DFT results

La2Fe3CoGe4 (space group C222, orthorhombic), (010) facet by r2SCAN => work function φ 2.14 eV